MnGaAl (Amm2), substitutional tin impurity at the aluminum site (site 1 of 2), 1 in 12 by HSE06 (remark: doubtful: the cells may be in different spin or electronic states, so their differences needn't come from the stated change) → electronic DOS in a window of about ±0.4 eV centered on the Fermi energy 0.333 states/eV per atom, degree of spin polarisation around E_F -17.41 %, total magnetization of the cell 28 μB, maximum site-projected spin moment 3.045 μB
NbCo₅ (F4̄3m), substitutional tantalum impurity at the niobium site, 1 in 4 by HSE06 (remark: doubtful: the cells may be in different spin or electronic states, so their differences needn't come from the stated change) → electronic DOS in a window of about ±0.4 eV centered on the Fermi energy 0.356 states/eV per atom, degree of spin polarisation around E_F -5.85 %, total magnetization of the cell 32.65 μB, maximum site-projected spin moment 2.021 μB
Ru₂Ni₃CuAl₆ (P4mm), neutral ruthenium vacancy defect (site 2 of 2), 48-atom cell by r2SCAN → electronic DOS in a window of about ±0.4 eV centered on the Fermi energy 0.372 states/eV per atom
Zr₆MnSn₂ (P6̄2m), neutral zirconium vacancy defect (13-fold site), 27-atom cell by HSE06 → electronic DOS in a window of about ±0.4 eV centered on the Fermi energy 0.760 states/eV per atom
TaNbIr₄ (P1) by OFR2 → electronic DOS in a window of about ±0.4 eV centered on the Fermi energy 0.652 states/eV per atom
Zr₃Fe₂Rh (P4/mmm) by r2SCAN → electronic DOS in a window of about ±0.4 eV centered on the Fermi energy 0.694 states/eV per atom, degree of spin polarisation around E_F -1.82 %, maximum site-projected spin moment 1.663 μB
Ru₂NiGa₃ (P4/mmm) by TM → electronic DOS in a window of about ±0.4 eV centered on the Fermi energy 0.589 states/eV per atom
Si₂GeSn (R3m), neutral germanium vacancy defect (site 1 of 2), 32-atom cell by PBEsol → electronic DOS in a window of about ±0.4 eV centered on the Fermi energy 0.179 states/eV per atom
K3ScTa2O9 (P-3m1) by r2SCAN → electronic DOS in a window of about ±0.4 eV centered on the Fermi energy 0.557 states/eV per atom
Co₂Pd₃ (R3̄m), neutral cobalt vacancy defect, 35-atom cell by r2SCAN (remark: doubtful: the cells may differ in a second way, such as a distortion that only some of them made, so their differences needn't come from the stated change) → electronic DOS in a window of about ±0.4 eV centered on the Fermi energy 0.932 states/eV per atom, degree of spin polarisation around E_F -46.85 %
TaWSi₄ (C2/m), substitutional bismuth impurity at the silicon site (next to 5 Si, 4 Ta and 1 W), 1 in 24 by HSE06 → electronic DOS in a window of about ±0.4 eV centered on the Fermi energy 0.202 states/eV per atom
Co3Ag4Cu5 (P3m1) by LDA → electronic DOS in a window of about ±0.4 eV centered on the Fermi energy 0.615 states/eV per atom, degree of spin polarisation around E_F -46.95 %, maximum site-projected spin moment 1.638 μB
CrIr₂Rh (Ama2), substitutional iron impurity at the rhodium site, 1 in 8 by PBEsol (remark: doubtful) → electronic DOS in a window of about ±0.4 eV centered on the Fermi energy 0.866 states/eV per atom, degree of spin polarisation around E_F 16.05 %, total magnetization of the cell 2.138 μB, maximum site-projected spin moment 1.552 μB
HfRh₄NiZn₂ (P4/mmm), substitutional indium impurity at the zinc site (14-fold site), 1 in 8 by r2SCAN → electronic DOS in a window of about ±0.4 eV centered on the Fermi energy 0.460 states/eV per atom, degree of spin polarisation around E_F -48.00 %, total magnetization of the cell 8.77 μB, maximum site-projected spin moment 1.156 μB
Ti₂RuPt₅ (Pbam), neutral titanium-on-platinum antisite defect (site 3 of 3), 32-atom cell by r2SCAN → electronic DOS in a window of about ±0.4 eV centered on the Fermi energy 0.501 states/eV per atom
PtCoO₂ (R3̄m), substitutional calcium impurity at the platinum site, 7.69% Ca by HSE06 → electronic DOS in a window of about ±0.4 eV centered on the Fermi energy 0.054 states/eV per atom
TiTaWMo (F4̄3m) by PBEsol → electronic DOS in a window of about ±0.4 eV centered on the Fermi energy 1.165 states/eV per atom
Mn₂CoSn₃ (Cmmm), substitutional bismuth impurity at the tin site (site 2 of 2), 1 in 18 by PBEsol → electronic DOS in a window of about ±0.4 eV centered on the Fermi energy 0.775 states/eV per atom, degree of spin polarisation around E_F -41.00 %, total magnetization of the cell 29.22 μB, maximum site-projected spin moment 2.261 μB
half-Heusler TiNiSb, substitutional bismuth impurity at the antimony site, 1 in 8 by HSE06 → electronic DOS in a window of about ±0.4 eV centered on the Fermi energy 0.636 states/eV per atom
Co₂AlGe (Fm3̄m), neutral germanium-on-aluminum antisite defect, 32-atom cell by BEEF-vdW → electronic DOS in a window of about ±0.4 eV centered on the Fermi energy 0.435 states/eV per atom, degree of spin polarisation around E_F 16.94 %, total magnetization of the cell 10.53 μB, maximum site-projected spin moment 0.700 μB
V₂RhGa (I4/mmm), substitutional zinc impurity at the gallium site, 1 in 8 by HSE06 → electronic DOS in a window of about ±0.4 eV centered on the Fermi energy 0.371 states/eV per atom
Sr₂Mg₃Ag₂ (C2/m) by r2SCAN → electronic DOS in a window of about ±0.4 eV centered on the Fermi energy 0.510 states/eV per atom
Ag₄Al₃ (R3), neutral aluminum vacancy defect, 28-atom cell by LDA → electronic DOS in a window of about ±0.4 eV centered on the Fermi energy 0.288 states/eV per atom
MnPd5Bi (P4/mmm), neutral Pd-on-Mn antisite, 28-atom cell by PBEsol → electronic DOS in a window of about ±0.4 eV centered on the Fermi energy 0.611 states/eV per atom, degree of spin polarisation around E_F 10.04 %, total magnetization of the cell 13.46 μB, maximum site-projected spin moment 4.001 μB